Simulation summary

Q: What does r2SCAN+rVV10//rev-vdW-DF2 give for the elementary step CH3OH* → CH2OH* + H* on EtCp-covered Mo(110) (2.3 EtCp nm⁻²) (simulation cell of 1.75 nm² in the surface plane) (remark: the same calculation in rev-vdW-DF2 missed its lab check on clean surfaces' barriers; any barrier to entering the layer is left out)?
A: The ETS − E(gas-phase reactant) is 0.24 eV.

Task: estimate the optB88-vdW//rev-vdW-DF2 result for the reaction Co(tmeda)Cl2* → Co(CH3N(CH3)CH2CHN(CH3)CH3)Cl2* + H* on Si-terminated CoSi2(111) precovered with 8.1 H per nm² (1.49 nm² cell, tmeda: tetramethylethylenediamine) (remark: the same calculation in rev-vdW-DF2 missed its lab check on clean surfaces' barriers; the layer has a lower arrangement that the search missed; the barrier may be too low, as DFT didn't follow the whole path).
Answer: ETS − E(gas-phase reactant) -0.71 eV

Task: estimate the r2SCAN+rVV10//rev-vdW-DF2 result for MoOCl4* dissociation into MoOCl3* and Cl* on Si-terminated Mo3Si(110) with 5.2 preadsorbed I atoms per nm² (simulation cell of 1.35 nm² in the surface plane) (remark: the same calculation in rev-vdW-DF2 missed its lab check on clean surfaces' barriers; any barrier to entering the layer is left out; only an estimate, as no saddle converged).
Answer: ETS − E(gas-phase reactant) -2.18 eV

Q: What does RPBE//rev-vdW-DF2 give for the reaction Al(C2H5)2(EtCp)* → Al(C2H5)2* + (EtCp)* on Al-terminated NiAl(100)?
A: The ETS − E(gas-phase reactant) is -0.29 eV.

Q: What does RPBE//rev-vdW-DF2 give for the step HCOOH* → HCOO* + H* on hfac-precovered Ru(0001) (1.3 hfac/nm²) (1.59 nm² cell, hfac: hexafluoroacetylacetonate) (remark: any barrier to entering the layer is left out)?
A: The ETS − E(gas-phase reactant) is 0.25 eV.

Task: estimate the RPBE//rev-vdW-DF2 result for the reaction Rh(EtCp)(chd)* → Rh(cyclo[CH2CHCHCHCHCH])(EtCp)* + H* on Rh(111) precovered with 5.7 NH per nm² (1.57 nm² cell, chd: 1,3-cyclohexadiene).
Answer: ETS − E(gas-phase reactant) 1.90 eV

Q: What does rev-vdW-DF2 give for the reaction AlH3(N(CH3)3)* → AlH3* + N(CH3)3* on Al-terminated Al3Ta(110) precovered with 7.2 CH3 per nm² (simulation cell of 1.4 nm² in the surface plane) (remark: this method missed its lab check on clean surfaces' barriers; the layer rearranges into a lower form than its reference; only an estimate, as no saddle converged)?
A: The ETS − E(gas-phase reactant) is -0.12 eV and the ΔEa,app (covered − clean), with gas-phase reference states is 0.91 eV.

Q: What does rev-vdW-DF2 give for the reaction Si2Cl6* → 2 SiCl3* on Ni/Si-terminated NiSi(111) precovered with 1.9 (Cp) per nm² (simulation cell of 1.54 nm² in the surface plane) (remark: this method missed its lab check on clean surfaces' barriers; the barrier may be too low, as DFT didn't follow the whole path; DFT didn't follow the whole path)?
A: The ETS − E(gas-phase reactant) is -0.10 eV.

Q: What does r2SCAN+rVV10//rev-vdW-DF2 give for the elementary step *CH3CH2I → *C2H5 + *I on Ir(111) in the presence of 1.9 adsorbed MeCp per nm² (simulation cell of 1.61 nm² in the surface plane) (remark: the same calculation in rev-vdW-DF2 missed its lab check on clean surfaces' barriers; any barrier to entering the layer is left out; further bonds break past the saddle)?
A: The ETS − E(gas-phase reactant) is -0.75 eV.

Task: estimate the RPBE//rev-vdW-DF2 result for the reaction Ti(CH3)Cl3* → Ti(CH2)Cl3* + H* on Si-terminated C54-TiSi2(111) precovered with 8.8 Si per nm² (1.36 nm² cell) (remark: only an estimate, as no saddle converged).
Answer: ETS − E(gas-phase reactant) 1.46 eV

Q: What does r2SCAN+rVV10//rev-vdW-DF2 give for the reaction Al(EtCp)Cl2* → AlCl2* + (EtCp)* on Al/Ru-terminated RuAl(110) (remark: the same calculation in rev-vdW-DF2 missed its lab check; the slab's lower magnetic state isn't used)?
A: The ETS − E(gas-phase reactant) is -3.27 eV.

Task: estimate the RPBE//rev-vdW-DF2 result for the reaction NiCp(NO)* → Ni(cyclo[CCHCHCHCH])(NO)* + H* on Si-terminated NiSi2(111) precovered with 7.8 Cl per nm² (simulation cell of 1.15 nm² in the surface plane) (remark: the surface itself rearranges; the layer rearranges into a higher form than its reference, and a lower one may exist; any barrier to entering the layer is left out).
Answer: ETS − E(gas-phase reactant) 3.85 eV

Q: What does r2SCAN+rVV10//rev-vdW-DF2 give for the reaction SiH3N(CH3)2* → N(CH3)2* + SiH3* on Ru/Si-terminated CsCl-type RuSi(110) precovered with 12.3 O per nm² (simulation cell of 0.97 nm² in the surface plane) (remark: the same calculation in rev-vdW-DF2 missed its lab check on clean surfaces' barriers; the surface itself rearranges; counts from the reactant's rearranged layer; the top may be too high, as its layer is in a higher form than the reactant's; the search may have missed a lower arrangement of the layer; may include a further rebuilding of the surface)?
A: The ETS − E(gas-phase reactant) is 1.76 eV.

Task: estimate the r2SCAN+rVV10//rev-vdW-DF2 result for dissociation of adsorbed HCl into adsorbed Cl and H on Si-terminated IrSi(011) (lattice axes ordered b < a < c) precovered with 12.7 F per nm² (simulation cell of 1.57 nm² in the surface plane) (remark: the same calculation in rev-vdW-DF2 missed its lab check on clean surfaces' barriers; the layer has a lower arrangement that the search missed; the surface itself rearranges; counts from the reactant's rearranged layer; the search may have missed a lower arrangement of the layer; may include a further rebuilding of the surface; the layer is metastable; any barrier to entering the layer is left out; only an estimate, as no saddle converged; the top lies below the separated reactants or products).
Answer: ETS − E(gas-phase reactant) -0.56 eV

Task: estimate the RPBE//rev-vdW-DF2 result for the reaction Si2Cl6* → SiCl2SiCl3* + Cl* on Co/Si-terminated CoSi(100) precovered with 20.5 Co per nm² (1.17 nm² cell) (remark: further bonds break past the saddle).
Answer: ETS − E(gas-phase reactant) 1.22 eV

Q: What does rev-vdW-DF2 give for SiH3CH3_ad → CH3_ad + SiH3_ad on Ta-precovered TaSi2(10-12) (Si-term., 17.7 Ta_ad/nm²) (simulation cell of 1.53 nm² in the surface plane) (remark: this method missed its lab check on clean surfaces' barriers; the layer has a lower arrangement that the search missed; the barrier may be too high, as the path starts above the reactants' lowest state)?
A: The ETS − E(gas-phase reactant) is -2.11 eV.

Task: estimate the RPBE//rev-vdW-DF2 result for RhCl3(ads) → RhCl2(ads) + Cl(ads) on RhSi(011) (MnP structure, b < a < c), Si termination, Si precoverage 12.6 nm⁻² (simulation cell of 1.58 nm² in the surface plane) (remark: the surface itself rearranges; the layer rearranges into a higher form than its reference, and a lower one may exist; the search may have missed a lower arrangement of the layer; only an estimate, as no saddle converged).
Answer: ETS − E(gas-phase reactant) -4.02 eV

Task: estimate the optB88-vdW//rev-vdW-DF2 result for the SiH3Cl* → SiH2Cl* + H* step on Si-terminated NbSi2(10-12) at a N(CH3)2 precoverage of 3.9 nm⁻² (simulation cell of 1.53 nm² in the surface plane) (remark: the same calculation in rev-vdW-DF2 missed its lab check on clean surfaces' barriers; the layer rearranges into a higher form than its reference, and a lower one may exist; any barrier to entering the layer is left out).
Answer: ETS − E(gas-phase reactant) -0.08 eV